| formula | case | functional | remark | initial-state Zn 1s core-level binding energy shift relative to the Zn average in the defect-free film [eV] | initial-state contribution to the Zn 1s binding energy shift, referenced to the same atom with no defect present [eV] |
|---|---|---|---|---|---|
| amorphous InGaZnO4 of low density (5.24 g/cm³) | Zn atom (neighbours O at 1.93, 1.94 and 1.99 Å; H at 1.72 Å; nearest metal Zn at 2.88 Å; 1.72 Å from the defect) at an O vacancy holding two H (charge 0; as two H on metals; the missing O was bonded to 2 In and 2 Zn; nearest metals Zn at 2.1 Å, In at 2.2 Å, Zn at 2.6 Å, In at 3.2 Å and Ga at 3.4 Å) | r2SCAN | not checked against measurements; a learned potential made the glass; includes a lasting rearrangement of the glass; with the core hole its sign may differ | 0.20 | 0.55 |